Calculations on B2 cobalt aluminide (under an applied pressure of 10 GPa) with GGA-PBEsol yield an electronic density of states near the Fermi level (within about 0.2 eV) of 0.378 states/eV per atom, an avg. Fermi velocity v_F of 3.419 10⁵ m/s, a Drude plasma energy ħω_p averaged over directions of 4.147 eV and an orientation-averaged ρλ product of 16.69 10⁻¹⁶ Ω m². Calculations on hexagonal tantalum diphosphide (space group P6/mmm) with GGA-PBEsol yield an electronic density of states near the Fermi level (within about 0.2 eV) of 0.620 states/eV per atom, an avg. Fermi velocity v_F of 7.131 10⁵ m/s, a Drude plasma energy ħω_p averaged over directions of 9.356 eV, a Drude plasma frequency for light polarized in the basal plane of 9.134 eV, a ħω_p,c of 9.786 eV and an orientation-averaged ρλ product of 5.358 10⁻¹⁶ Ω m².